First-principles data

Calculations on a surface Ir atom (bonded to 9 Ir, and to 2 C and Co of the adsorbate; 0.2 Å above the adsorbate-free surface's top heavy atom) beside intact adsorbed CoCp2 on bare Ir(111) slab (coverage 0.98 per nm²) with r2SCAN ΔSCF on r2SCAN+rVV10 geometries (remark: its lab check passed, but had no case like this; partly dissociated, with a bond stretched by over 18%) yield an Ir 4f7/2 core-electron binding energy (CEBE) from E_F on a scale anchored to one measured line of 60.61 eV, an Ir 4f7/2 CLS relative to the substrate component of -0.20 eV, a ΔBE_initial(Ir 4f7/2) vs. substrate peak of -0.28 eV and a final-state term of ΔE_B(Ir 4f7/2) relative to the substrate peak of 0.08 eV.